Simulation summary

| Compound | Symmetry | Method | Remark | ΔE_f [eV atom⁻¹] |
|---|---|---|---|---|
| rhombohedral Hg2AsBr | R3m, rhombohedral | r2SCAN+rVV10 | doubtful: it includes the strain energy of another functional's geometry | -0.19 |
| monoclinic Na2TaNbP4 | C2/m, monoclinic | DFT (PBE) | - | -0.52 |
| rhombohedral BiSb3Te6 | R3m, rhombohedral | r2SCAN+D3(BJ) | doubtful: it includes the strain energy of another functional's geometry | -0.16 |
| cubic DyY | Pm-3m, cubic | PET-OMat-S (machine-learned potential) | not the ground state | 0.13 |
| monoclinic MgZn3SSe2Te | Pm, monoclinic | DFT (PBE) | - | -0.74 |
| orthorhombic KNiTiO4 | Pnma, orthorhombic | PBE+U | - | -2.27 |
| Pd3Au3Sn2 | R-3m | r2SCAN meta-GGA | - | -0.24 |
| trigonal Zn4SSe2Te | P3m1, trigonal | DFT (PBEsol) | - | -0.60 |
| tetragonal Sc2AgCuCl8 | P-4, tetragonal | DFT (PBE) | - | -1.51 |
| monoclinic W2NbCN2 | Pm, monoclinic | MACE-MPA-0 (machine-learned potential) | - | -0.30 |
| hexagonal Zr3C2 | P63/mmc, hexagonal | optB88-vdW | doubtful: it includes the strain energy of another functional's geometry | -0.83 |
| orthorhombic WNbSi2 | Immm, orthorhombic | optB88-vdW | doubtful: it includes the strain energy of another functional's geometry | 0.05 |
| Rb2VAs | P212121 | DFT (PBE) | - | 0.12 |
| trigonal Ba3SrNb2O9 | P-3m1, trigonal | DFT (PBEsol) | - | -3.03 |
| Sc2TiBiO6 | R3 | DFT (PBE) | doubtful: it includes the strain energy of another functional's geometry | -2.79 |
| orthorhombic Fe2CoPtNi4 | Pmm2, orthorhombic | PET-OMat-S (machine-learned potential) | - | -0.11 |